Computed values

Compound, System, Method, Remark, Assigned motion's contribution to the vibrational band [%]
Si(100)-(2×1):H with one H bonded to each Si of every dimer, "band of the umbrella of CH3 bonded to C (one mode per cell) at the reacting site after the step Si-H* + Ru(EtCp)(dmpd) → Si-Ru(EtCp)* + Hdmpd (dmpd = 2,4-dimethylpentadienyl), 1.2 nm² supercell", r²SCAN+rVV10, the product may have lower forms, 78
α-cristobalite SiO2(101) with 4.9 single silanols per nm², "band of the wag of NH2 bonded to Mo (one mode per cell) at the reacting site after the step O-MoOCl3* + NH3 → O-MoOCl2(NH2)* + HCl (earlier: MoOCl4 binds at O-H and loses Cl as HCl), 1.6 nm² cell", r²SCAN+rVV10, the product may have lower forms, 46